First-principles data

Ba₃Cu₂Sb₄ [C2/m] by r²SCAN+rVV10 → reflectance at a wavelength of 450 nm 41 %, reflectance at a wavelength of 550 nm 40 %, reflectance at a wavelength of 633 nm 47 %, reflectance at a wavelength of 650 nm 48 %
C₁₁H₁₁ClN₅O₇Re [P1̄] by r²SCAN+rVV10 → E_f -0.22 eV/atom
KCO₂N₅ [P2₁/c] by DFT-r2SCAN → compression modulus 15 GPa
AlPO4 [Ima2] by r²SCAN shifted to the HSE06 gap → threshold energy for direct absorption of 1 per micrometer 8.96 eV, calculated onset energy in excess of the band gap Eg 1.54 eV, threshold energy for direct absorption of 10 per micrometer 9.55 eV, α_dir(589 nm) 0.00 per μm, ideal solar cell efficiency for a 0.5 μm thick absorber with direct absorption only 0.0 %